Computed values

Q: What does transition-state theory on RPBE with r2SCAN+rVV10's prefactor give for a lone Re adatom at an A-type step edge on the Re(0001) surface (remark: the same calculation in r2SCAN+rVV10 missed its lab check on barriers; the prefactor is assumed, and may be tenfold off)?
A: The Γ_ex per path for step descent at 25 °C is 0.0060 s⁻¹, the Γ_ex per path for step descent at 100 °C is 5.3 s⁻¹, the Γ_ex per path for step descent at 250 °C is 12000 s⁻¹ and the Γ_ex per path for step descent at 400 °C is 900000 s⁻¹.

Task: estimate the transition-state theory on r2SCAN+rVV10 with PBEsol's prefactor result for one Ir adatom at the A step of Ru(0001), the step with a square microfacet (remark: this method missed its lab check on barriers; the slab's magnetism may be an artefact; the prefactor is assumed, and may be tenfold off).
Answer: Γ_ex per path for step descent at 25 °C 13000 s⁻¹, Γ_ex per path for step descent at 100 °C 630000 s⁻¹, Γ_ex per path for step descent at 250 °C 5.1e+07 s⁻¹ and Γ_ex per path for step descent at 400 °C 5.8e+08 s⁻¹

Task: estimate the transition-state theory on RPBE with PBEsol's prefactor result for an isolated Mo adatom at an Co-alloyed close-packed step edge on Mo(110) (Co in alternate edge sites) (remark: the same calculation in r2SCAN+rVV10 missed its lab check on barriers; the added element's arrangement is assumed; the prefactor is assumed, and may be tenfold off).
Answer: Γ_ex per path for step descent at 25 °C 9.4e+06 s⁻¹, Γ_ex per path for step descent at 100 °C 1.1e+08 s⁻¹, Γ_ex per path for step descent at 250 °C 1.9e+09 s⁻¹ and Γ_ex per path for step descent at 400 °C 9.1e+09 s⁻¹

Task: estimate the transition-state theory on PBEsol result for a lone iridium adatom at a B step on Ir(111) whose edge has ruthenium in every second site (remark: the same calculation in r2SCAN+rVV10 missed its lab check on barriers; the added element's arrangement is assumed; the prefactor is assumed, and may be tenfold off).
Answer: Γ_ex per path for step descent at 25 °C 1600 s⁻¹, Γ_ex per path for step descent at 100 °C 110000 s⁻¹, Γ_ex per path for step descent at 250 °C 1.4e+07 s⁻¹ and Γ_ex per path for step descent at 400 °C 2.1e+08 s⁻¹

Q: What does transition-state theory on RPBE with r2SCAN+rVV10's prefactor give for an individual Cu adatom at the Al(111) B-step with triangular microfacets (remark: the same calculation in r2SCAN+rVV10 missed its lab check on barriers; the prefactor is assumed, and may be tenfold off; only a scale, as the barrier is under 3 kT)?
A: The Γ_ex per path for step descent at 25 °C is 8.9e+11 s⁻¹, the Γ_ex per path for step descent at 100 °C is 1.1e+12 s⁻¹, the Γ_ex per path for step descent at 250 °C is 1.4e+12 s⁻¹ and the Γ_ex per path for step descent at 400 °C is 1.7e+12 s⁻¹.

Task: estimate the transition-state theory on RPBE with r2SCAN+rVV10's prefactor result for an individual Co adatom at the Cu(111) B-step with triangular microfacets (remark: the same calculation in r2SCAN+rVV10 missed its lab check on barriers; the prefactor is assumed, and may be tenfold off; only a scale, as the barrier is under 3 kT).
Answer: Γ_ex per path for step descent at 250 °C 1.6e+11 s⁻¹ and Γ_ex per path for step descent at 400 °C 2.8e+11 s⁻¹

Q: What does transition-state theory on PBEsol with r2SCAN+rVV10's prefactor give for a single Au adatom at a B-type step on Au(111) (remark: the same calculation in r2SCAN+rVV10 missed its lab check on barriers; the prefactor is assumed, and may be tenfold off)?
A: The Γ_ex per path for step descent at 25 °C is 510000 s⁻¹, the Γ_ex per path for step descent at 100 °C is 9.9e+06 s⁻¹, the Γ_ex per path for step descent at 250 °C is 2.9e+08 s⁻¹ and the Γ_ex per path for step descent at 400 °C is 1.9e+09 s⁻¹.

Q: What does transition-state theory on r2SCAN+rVV10 with PBEsol's prefactor give for a single Rh adatom at an A-type step on Rh(111) with 50% Ge in the edge row, at every other site (remark: this method missed its lab check on barriers; the adatom is metastable, as it's lower once it enters or rearranges the surface; the slab's magnetism may be an artefact; the added element's arrangement is assumed; the prefactor is assumed, and may be tenfold off; only a scale, as the barrier is under 3 kT)?
A: The Γ_ex per path for step descent at 25 °C is 2.2e+11 s⁻¹, the Γ_ex per path for step descent at 100 °C is 3.3e+11 s⁻¹, the Γ_ex per path for step descent at 250 °C is 5.5e+11 s⁻¹ and the Γ_ex per path for step descent at 400 °C is 7.2e+11 s⁻¹.